DFT results

Q: What does r2SCAN meta-GGA give for a Ga atom (bonded to 4 O; 3.30 Å from the defect) at an O vacancy (charge 0; the missing O was bonded to 3 Ga; nearest metals Ga at 1.5 Å, Ga at 1.6 Å, Ga at 2.5 Å, Ga at 3.3 Å and Ga at 3.3 Å) in amorphous Ga2O3 (remark: not checked against measurements; a learned potential made the glass; with the core hole its sign may differ)?
A: The initial-state Ga 1s binding energy relative to the average for gallium in the defect-free film is 0.13 eV and the initial-state Ga 1s core-level binding energy shift relative to the same atom in the defect-free structure is 0.17 eV.

Q: What does r2SCAN meta-GGA give for a Ga atom (bonded to 4 O; 3.52 Å from the defect) at an O vacancy holding one H (charge +1; as H on metal; the missing O was bonded to 3 Ga; nearest metals Ga at 1.8 Å, Ga at 2.0 Å, Ga at 2.3 Å, Zn at 3.2 Å and Ga at 3.3 Å) in a-GaZnO (Ga:Zn = 2:1) (remark: not checked against measurements; a learned potential made the glass; without the cell's charged background, about 0.2 eV higher per unit of positive charge; with the core hole its sign may differ)?
A: The initial-state Ga 1s binding energy relative to the average for gallium in the defect-free film is 0.64 eV and the initial-state Ga 1s core-level binding energy shift relative to the same atom in the defect-free structure is 0.07 eV.

Q: What does r2SCAN meta-GGA give for a Ga atom (bonded to 4 O; 3.90 Å from the defect) at an O vacancy holding one H (charge -1; as H on metal; the missing O was bonded to 2 In and 1 Zn; nearest metals Zn at 1.7 Å, In at 1.7 Å, In at 2.3 Å, Zn at 3.2 Å and In at 3.3 Å) in low-density non-crystalline InGaZnO4 (mass density 5.53 g/cm³) (remark: not checked against measurements; a learned potential made the glass; metals trap two of the electrons, and in HSE06 such forms are almost never as stable as charge +1; without the cell's charged background, about 0.2 eV higher per unit of positive charge; with the core hole its sign may differ)?
A: The initial-state Ga 1s binding energy relative to the average for gallium in the defect-free film is -0.15 eV and the initial-state Ga 1s core-level binding energy shift relative to the same atom in the defect-free structure is -0.03 eV.

Task: estimate the r2SCAN meta-GGA result for a Ga atom (bonded to 4 O; 3.83 Å from the defect) at an O vacancy holding one H (charge +1; as H on metal; the missing O was bonded to 3 Ga; nearest metals Ga at 2.0 Å, Ga at 2.2 Å, Ga at 2.7 Å, Ga at 3.0 Å and Ga at 3.3 Å) in amorphous In-Ga oxide (In:Ga = 1:5) (remark: not checked against measurements; a learned potential made the glass; includes a lasting rearrangement of the glass; without the cell's charged background, about 0.2 eV higher per unit of positive charge; with the core hole its sign may differ).
Answer: initial-state Ga 1s binding energy relative to the average for gallium in the defect-free film -0.05 eV and initial-state Ga 1s core-level binding energy shift relative to the same atom in the defect-free structure -0.16 eV

Task: estimate the r2SCAN meta-GGA result for a Ga atom (bonded to 4 O; 3.81 Å from the defect) at an O vacancy (charge +2; the missing O was bonded to 1 In and 2 Ga; nearest metals Ga at 1.9 Å, In at 2.5 Å, Ga at 2.7 Å, In at 3.4 Å and Ga at 3.5 Å) in a-InGaO (In:Ga = 1:1) (remark: not checked against measurements; a learned potential made the glass; includes a lasting rearrangement of the glass; without the cell's charged background, about 0.2 eV higher per unit of positive charge; with the core hole its sign may differ).
Answer: initial-state Ga 1s binding energy relative to the average for gallium in the defect-free film 0.06 eV and initial-state Ga 1s core-level binding energy shift relative to the same atom in the defect-free structure -0.11 eV

Q: What does r2SCAN meta-GGA give for a Ga atom (bonded to 5 O; to 4 O without the defect; 3.88 Å from the defect) at an O vacancy holding one H (charge -1; as H on metal; the missing O was bonded to 1 In, 2 Ga and 1 Zn; nearest metals Zn at 1.5 Å, Ga at 1.8 Å, Ga at 2.1 Å, Zn at 2.6 Å and In at 3.6 Å) in amorphous In-Ga-Zn oxide (In:Ga:Zn = 2:3:1) (remark: not checked against measurements; a learned potential made the glass; metals trap two of the electrons, and in HSE06 such forms are almost never as stable as charge +1; without the cell's charged background, about 0.2 eV higher per unit of positive charge; with the core hole its sign may differ)?
A: The initial-state Ga 1s binding energy relative to the average for gallium in the defect-free film is -0.09 eV and the initial-state Ga 1s core-level binding energy shift relative to the same atom in the defect-free structure is -0.08 eV.

Q: What does r2SCAN meta-GGA give for a Ga atom (bonded to 4 O; 3.44 Å from the defect) at an O vacancy holding one H (charge -1; as H on metal; the missing O was bonded to 1 In and 2 Zn; nearest metals Zn at 1.6 Å, Zn at 1.9 Å, In at 2.0 Å, Zn at 3.0 Å and Zn at 3.1 Å) in a-InGaZnO (In:Ga:Zn = 1:1:2) (remark: not checked against measurements; a learned potential made the glass; it may ionize in a larger cell; metals trap two of the electrons, and in HSE06 such forms are almost never as stable as charge +1; without the cell's charged background, about 0.2 eV higher per unit of positive charge; with the core hole its sign may differ)?
A: The initial-state Ga 1s binding energy relative to the average for gallium in the defect-free film is 0.25 eV and the initial-state Ga 1s core-level binding energy shift relative to the same atom in the defect-free structure is -0.06 eV.

Task: estimate the r2SCAN meta-GGA result for a Ga atom (bonded to 4 O; 3.09 Å from the defect) at interstitial H (charge -1; as H on metal; nearest metals Zn at 1.7 Å, Ga at 1.7 Å, Zn at 2.3 Å, Zn at 2.7 Å and Ga at 3.1 Å) in a-InGaZnO (In:Ga:Zn = 4:1:1) (remark: not checked against measurements; a learned potential made the glass; usually not the lowest form at this charge; without the cell's charged background, about 0.2 eV higher per unit of positive charge; with the core hole its sign may differ).
Answer: initial-state Ga 1s binding energy relative to the average for gallium in the defect-free film -0.03 eV and initial-state Ga 1s core-level binding energy shift relative to the same atom in the defect-free structure 0.09 eV